DFT-PBEsol predicts that cubic Mn3Ge (#221) (-1.5% strain applied along the [001] axis) has a ρ of 8.509 g/cm^3, a mean nearest-neighbor separation of 2.531 Å, a smallest first-neighbour distance of manganese of 2.531 Å, a longest Mn–X distance (X = first-shell neighbor) of 2.559 Å and a mean transverse strain ε_trans of 0.701 %.
hybrid DFT (HSE06) predicts that tetragonal Ta2Ir5RuAl4 (#139) has a mean density of states in a window of roughly ±0.4 eV centred on E_F of 0.290 states/eV per atom.